## La2Ag3Al4Ge [P-4m2]
mBEEF results
density of states within about 0.2 eV of the Fermi level: 0.393 states/eV per atom

## Zr2TaTe6 [C2/m]
HSE06+D3(BJ) results
density of states within about 0.2 eV of the Fermi level: 0.329 states/eV per atom

## RuCo5Cu2 [Immm], +1.5% shear deformation between [001] and [100]
GGA-PBEsol results
density of states within about 0.2 eV of the Fermi level: 1.245 states/eV per atom
spin polarisation near the Fermi level: -43.35 %
largest spin moment on one atom: 1.566 μB
energy relative to the unstrained cell: 1.209 meV/atom
shear stress: 2.314 GPa

## RuPdAs [F-43m], fixed RuPdP cell
WC results
density of states within about 0.2 eV of the Fermi level: 0.389 states/eV per atom
mean Fermi velocity: 7.172 10⁵ m/s

## Sc4RhAu2Ga [R-3m], at 4.5 GPa
GGA-PBEsol results
density of states within about 0.2 eV of the Fermi level: 0.643 states/eV per atom

## rutile TaO2 [P4_2/mnm], uniaxial ε_[100] = +2.25%, ε⊥ = 0
r²SCAN results
density of states within about 0.2 eV of the Fermi level: 0.355 states/eV per atom
energy relative to the unstrained cell: 6.852 meV/atom
uniaxial stress, positive in tension: 8.802 GPa

## Nb7Ni [Im-3m], fixed V7Ni cell
r2SCAN+rVV10 results
density of states within about 0.2 eV of the Fermi level: 0.688 states/eV per atom
largest spin moment on one atom: 0.000 μB

## L21 MnCo2Al
HSE results
density of states within about 0.2 eV of the Fermi level: 0.427 states/eV per atom
spin polarisation near the Fermi level: -39.00 %
largest spin moment on one atom: 3.956 μB